DFT results

At the HSE06 level, Al substituting for In in Sc3Pd2In3 in P-62m (1 in 9) shows a DOS within ~0.4 eV of EF of 0.466 states/eV per atom. According to WC, a neutral Al-on-Zr antisite (next to 8 In and 4 Zr) in Zr3In2Al in P4/mmm (24-atom cell) has a DOS within ~0.4 eV of EF of 0.634 states/eV per atom. According to LDA, Nb_Mo (site 2 of 2) in rhombohedral TiMoC in No. 160 (1 in every 8 substituted) has a DOS within ~0.4 eV of EF of 0.793 states/eV per atom. According to OFR2, trigonal HfSnS2Te2 in No. 156 has a DOS within ~0.4 eV of EF of 0.331 states/eV per atom. At the v2-sregTM level, neutral V_Mg (next to 1 Bi, 1 In and 10 Mg) in hexagonal Mg14InBi in No. 187 (supercell size: 48 atoms) (remark: doubtful) shows a DOS within ~0.4 eV of EF of 0.413 states/eV per atom. At the PBEsol level, neutral V_Ge (site 3 of 7) in monoclinic ordered Ge3.5Si1.5C2 in No. 8 (supercell size: 42 atoms) shows a DOS within ~0.4 eV of EF of 0.234 states/eV per atom. According to HSE06, Sn substituting for In (site 8 of 8) in Mg2In4Ga in P1 (1 in 16) has a DOS within ~0.4 eV of EF of 0.364 states/eV per atom. At the HSE06 level, La_Sc (site 1 of 5) in tetragonal Sc12TiAl3 in No. 123 (1 in every 24 substituted) shows a DOS within ~0.4 eV of EF of 0.960 states/eV per atom. According to HISS, Si substituting for C (next to 2 Nb, 3 Ta and 1 Ti) in Ta3Nb2TiC6 in P-1 (1 in 12) has a DOS within ~0.4 eV of EF of 0.247 states/eV per atom. At the HSE06 level, La3Pd in Cmcm shows a DOS within ~0.4 eV of EF of 1.081 states/eV per atom. At the PBEsol level, trigonal Sr3Pd4Bi2Sb2 in No. 164 shows a DOS within ~0.4 eV of EF of 0.360 states/eV per atom. At the PBEsol level, neutral V_Si in hexagonal LaAuSi in No. 194 (supercell size: 24 atoms) shows a DOS within ~0.4 eV of EF of 0.642 states/eV per atom.